Computed values

HfMo2N3 (P-6m2, hexagonal)
functional: GGA-PBE
volume: 10.7 Å³ per atom

NiAsSe3 (C2/m)
functional: rev-vdW-DF2
volume: 20.9 Å³ per atom